DFT results

Task: estimate the r²SCAN result for the (010) surface of W2MoGe2Si4 [Imm2] (9.8 Å film).
Answer: work function 4.90 eV

Q: What does vdW-DF2 give for the (11-20) surface of CuCrSe2 [R3m] (5.5 Å film)?
A: The work function is 5.27 eV.

Q: What does r²SCAN give for a two-dimensional crystal of HfTe₃?
A: The work function is 5.18 eV.

Q: What does LDA give for a C54 TiSi₂(001) slab (10.7 Å slab)?
A: The work function is 3.90 eV.
When TiSi2 (Fddd) is measured, the work function is 4 eV.

Q: What does PBEsol+D3(BJ) give for a LiCu₃(100) slab [I4/mmm, no. 139] (9.1 Å slab)?
A: The work function is 3.87 eV.

Q: What does GGA-PBEsol give for a TaNb₃N₄(112̄0) slab [P6̄m2, no. 187] (5.9 Å slab)?
A: The work function is 3.94 eV.

Task: estimate the GGA-PBEsol result for the (10-10) surface of MnSe [P63/mmc] (9.8 Å film) (remark: not the ground state).
Answer: work function 4.79 eV

Q: What does GGA-PBEsol give for a (112̄0)-cut slab of YB₂ (~10 Å thick, outermost Y replaced by Hf)?
A: The work function is 4.25 eV.